First-principles data

[RPBE on r2SCAN geometries] Hf [P6_3/mmc, hexagonal], Rh_i migration (remark: the same calculation in r2SCAN missed its lab check): energy of the highest saddle above the substitutional guest = 1.80 eV
[r²SCAN] Ta [Im-3m], Fe migration by the interstitial mechanism (remark: this method missed its lab check): energy of the highest saddle above the substitutional guest = 2.84 eV